Computed values

DD-PBE0 on HSE06 geometries run on InGaZnO4 [P2/m], F on O's site next to Li on Zn's site, Ga and Zn ordered in rows, charge +1, spin 1/2, on the O site with 3 In and 1 Zn at a mean 2.12 Å, about Cs symmetry, nucleus: Ga with 5 O at 1.85 to 2.09 Å, 1.97 Å from the atom with the most spin, mean of 2 alike finished: quadrupole coupling eQVzz/h of ⁶⁹Ga = 22.1 MHz, net spin on the atom (in its Voronoi cell) = -0.010 electrons
rev-vdW-DF2 run on reaction PhEt* → cyclo[C(CHCH3)CHCHCHCHCH]* + H* on Mo(321), PhEt: ethylbenzene finished: C-H distance in the transition state (breaking bond) = 1.44 Å, magnitude of the transition state's imaginary frequency (rigid slab) = 848 cm-1, net Bader charge on the adsorbate in the transition state = -1.09 e, zero-point correction to the forward barrier = -0.11 eV
ωB97M-V/SMD//B3LYP-D4 run on third transition state in the aqueous cleavage of the Si-O bond of Si(CH3)2(OH)-OSi(OH)3 (a cluster model of a low-k organosilicate) by water, 3 further explicit waters, in pure water, associative path; at this point: Si-O breaks and 3 H transfers finished: Si-O Wiberg bond order (bond to the leaving group) = 0.44, intrinsic atomic orbital charge on the central Si = 1.67 e, intrinsic atomic orbital charge on the leaving O = -1.03 e
LAK on r²SCAN geometries run on amorphous 4:2:3 indium-gallium-zinc oxide, O atom (bonded to 1 In, 2 Ga and 1 Zn at 1.88 to 2.18 Å), defect-free, quenched sample 3 (remark: such values missed their lab check; a learned potential made the glass) finished: quadrupole coupling C_Q of ¹⁷O = 2.79 MHz
optB88-vdW//r²SCAN+rVV10 run on clean TiN(100), reaction [C5H7O2]* + Ru(dmbd)(CO)3 → [C5H7O2]Ru(dmbd)(CO)2* + CO (Ru(dmbd)(CO)3 = tricarbonyl(2,3-dimethylbutadiene)ruthenium) at a full inhibitor layer of acetylacetone (enol) (bound by Hacac → C5H7O2* + ½ H2; 3.4 per nm²), 1.78 nm² cell (remark: not checked against measurements; from a constrained structure, not a true saddle) finished: transition-state energy (relative to the separated reactants) = 4.83 eV
r²SCAN+rVV10 run on amorphous SiO2 dried to 1.4 free OH per nm², with strained Si atoms exposed, reaction Ru(tmm)(CO)3 → Ru(tmm)(CO)2* + CO (Ru(tmm)(CO)3 = tricarbonyl(trimethylenemethane)ruthenium) at a full inhibitor layer of aniline (bound by aniline → C6H6N* + H*; 1.4 per nm²), less one molecule per cell,, 1.45 nm² cell (remark: an unconfirmed saddle; one patch of a glass that a learned potential made; the slab has a lower form) finished: Bader charge of the reacting O atom at the transition state = -1.67 e, Bader charge of the reacting Ru atom at the transition state = 0.83 e, Bader charge of the reacting C atom at the transition state = 1.12 e
transition-state theory with Eckart tunneling on r²SCAN-D4//ωB97X-D3(BJ) run on gas-phase reaction HF + SiCl(OSiH3)3 → HCl + SiF(OSiH3)3, second reactant: a molecular model of a chloride; surface modeled: silica (remark: not checked against measurements) finished: log10 of the rate constant in cm³ molecule⁻¹ s⁻¹ (100 °C, high-pressure limit) = -28.7, log10 of the rate constant in cm³ molecule⁻¹ s⁻¹ (200 °C, high-pressure limit) = -25.6, log10 of the rate constant in cm³ molecule⁻¹ s⁻¹ (300 °C, high-pressure limit) = -23.6, log10 of the rate constant in cm³ molecule⁻¹ s⁻¹ (400 °C, high-pressure limit) = -22.1
PBEsol ΔSCF on r²SCAN+rVV10 geometries run on clean AlN(10-10), O atom (bonded to Mo) of intact adsorbed MoO2Cl2, coverage 1.08 per nm² (remark: its lab check passed, but had no case like this; partly dissociated, with a bond stretched by over 18%; at best metastable, as a reacted form is lower; less sure, as electrons probably drifted into a level that the hole pulls down) finished: core-level O 1s binding energy (from the vacuum level of the adsorbate-free surface, calibrated to one measured line) = 536.29 eV
r²SCAN+rVV10 run on RuAl(110) with 4.0 Cl per nm² on its terrace, etch step *AlCl + *Cl → AlCl2(g) (the Al is an adatom, and takes Cl from the terrace), 1.00 nm² cell (remark: r2SCAN+rVV10's magnetism here may be an artefact) finished: zero-point correction to the activation barrier = -0.02 eV
CCSD(T)//ωB97X-D3(BJ) run on gas-phase dissociative electron attachment e⁻ + BMe2(SiCl3) → BMe2⁻ + SiCl3 (remark: not checked against measurements) finished: thermochemical threshold energy at 0 K = 3.71 eV
DFT (r2SCAN) run on amorphous 2:3:1 indium-gallium-zinc oxide, Ga atom (bonded to 4 O; 3.94 Å from the defect) at interstitial H (charge +1; as a hydroxyl; nearest metals Ga at 2.4 Å, In at 2.4 Å, Zn at 2.5 Å, Ga at 2.6 Å and Ga at 2.9 Å) (remark: such values missed their lab check; a learned potential made the glass) finished: quadrupole coupling C_Q of ⁷¹Ga = -14.3 MHz, field-gradient asymmetry η = 0.27
r²SCAN+rVV10 run on H2S on the (0001) surface of θ-TaN with a full NH layer in the positions of the next N, coverage 1.12 per nm², intact (remark: an idealized termination) finished: shortest nonbonded distance from adsorbate H to surface Ta = 3.09 Å, largest change in S-H bond length on adsorption = 0.012 Å
r²SCAN-D4//ωB97X-D3(BJ) run on gas-phase dissociation Sn(OEt) → Sn + OEt (remark: not checked against measurements; an atom's spin-orbit lowering may be too small; a structure keeps a stray imaginary mode) finished: bond dissociation energy at 0 K = 3.04 eV
RPBE on r²SCAN+rVV10 geometries run on (001)-oriented SrRuO3/P4mm-PbTiO3/SrRuO3 heterostructure with RuO2-terminated electrodes under short-circuit boundary conditions, 17 cation planes thick, ending in PbO, at -3% biaxial strain, cubic perovskite SrRuO3 strained to fit the film, abrupt single-domain model (remark: the same calculation in r2SCAN+rVV10 missed its lab check; sensitive to spin; carriers spilled into the film in r2SCAN+rVV10, so barriers and fields reflect a pinned band edge, not the interface; includes any change in the interface's bonding) finished: change in the electron barrier on polarization switching (pointing away from the electrode minus toward it) = 1.79 eV
DFT (r2SCAN) run on Si dangling bond back-bonded to three O atoms near the Si(001)/SiO2 interface, model 2, 2.6 Å into the amorphous SiO2 from interface 1, total charge 0, reaction: Si• + H2 → Si-H + H (remark: one path at one site in one model; the products have a lower arrangement; the same calculation in HSE06 missed its lab check) finished: reverse barrier = 0.22 eV
RPBE-D3//r²SCAN+rVV10 run on AlCl3/anatase TiO2(101) adsorption system with a bare substrate, coverage 0.86 per nm², intact (remark: not checked against measurements) finished: adsorption energy (against half a free Al2Cl6 molecule) = -1.70 eV
r²SCAN+rVV10 run on one Au atom on free-standing monolayer 1T-PtSe2 with two Se vacancies, one in each face and as close as they can be, at the transition state for passing through finished: distance from the sheet's mid-plane = 0.00 Å, Bader charge of Au = -0.02 e, shortest Au-Pt distance = 2.43 Å, deformation energy of the sheet = 1.80 eV
ωB97M-V//r²SCAN+rVV10 run on a-Si2N2O with NH2, OH and NH surface densities of 1.7, 3.4 and 3.4 nm⁻², reaction Ru(tmm)(CO)3 → RuC7H6O3* (in which the surface's Si-N bond parts; Ru(tmm)(CO)3 = tricarbonyl(trimethylenemethane)ruthenium), 1.18 nm² cell (remark: r2SCAN+rVV10 missed its lab check on barriers; its edge-sharing tetrahedra may be unusually reactive; one patch of a glass that a learned potential made; the slab has a lower form) finished: activation barrier (from the adsorbed state) = 2.41 eV, transition-state energy (relative to the separated reactants) = 1.64 eV
optB88-vdW//rev-vdW-DF2 run on Al(CH3)3(ads) on Al-terminated CuAl2(001), θ phase (remark: the same calculation in rev-vdW-DF2 missed its lab check on binding energies) finished: harmonic free energy of adsorption at 10 Pa (200 °C) = 0.28 eV, harmonic free energy of adsorption at 10 Pa (300 °C) = 0.54 eV, harmonic free energy of adsorption at 10 Pa (400 °C) = 0.80 eV
rev-vdW-DF2 run on TiP-type HfP finished: shortest Hf-Hf distance = 3.313 Å, shortest Hf-P distance = 2.554 Å
ωB97M-V//ωB97X-D3(BJ) run on gaseous AsS, name: arsenic monosulfide (remark: not checked against measurements) finished: vertical ionization energy = 7.94 eV, adiabatic ionization energy = 7.85 eV, vertical electron affinity = 1.44 eV, adiabatic electron affinity = 1.61 eV, anion vertical detachment energy = 1.74 eV
DFT (r2SCAN) run on rocksalt (RS) Al0.67Sc0.33N supercell with substitutional doping of 8.33 Mg per 100 cations and 8.33 O per 100 anions, stress-free, one quasi-random Al28Sc16Mg4N44O4 cell (remark: not checked against measurements) finished: lattice constant a = 4.236 Å
DFT (PBEsol) run on hydroxylated monoclinic HfO2(-111), with 2.3 terminal OH and 2.3 bridging OH per nm², band of the symmetric C-H stretch of CH3 bonded to O (3 modes per cell) at the reacting site after the step O-H* + Hf(OMe)4 → O-Hf(OMe)3* + MeOH, 1.3 nm² cell (remark: such values missed their lab check in r2SCAN+rVV10; the product may have lower forms) finished: harmonic wavenumber (intensity-weighted mean) = 2907 cm-1
ωB97M-V//PBE0-D3(BJ) run on gas-phase reaction In(vinyl)Cl2 → InHCl2 + C2H2 (remark: not checked against measurements) finished: reaction enthalpy at 298 K = 161.7 kJ/mol, Gibbs energy of reaction at 298 K and 1 bar = 121 kJ/mol, Gibbs energy of reaction at 500 K and 1 bar = 91 kJ/mol, Gibbs energy of reaction at 700 K and 1 bar = 60 kJ/mol